With hybrid DFT (HSE06), we obtain for a (001)-oriented surface of YWN₃ (#63) (6.0 Å film) an average nearest-neighbor distance ⟨dNN⟩ of 1.900 Å, a slab thickness between the outermost nuclei of 5.386 Å and a minimum interatomic distance of 1.738 Å.
With sX-LDA, we obtain for the (010) surface of PbCdSnTe3 (Imm2) (12.6 Å film) a computed Eg of 0.2 eV.
With hybrid DFT (HSE06), we obtain for the (001) surface of Ca2ZnO3 (Immm) (14.5 Å film) an EA of 1.1 eV.
Calculations on In₂Ga₃P₄As (#8) with DFT (r2SCAN) yield a hole conductivity effective mass (directional harmonic mean) of 0.200 mₑ.